DFT results

Task: estimate the PET-OMAD-S (machine-learned potential) result for tetragonal Al1 Na1 Te2 [I4/mcm].
Answer: volume 28.0 Å³ per atom

Q: What does GGA-PBEsol give for KScHf2O6 [I-42m]?
A: The volume is 12.5 Å³ per atom.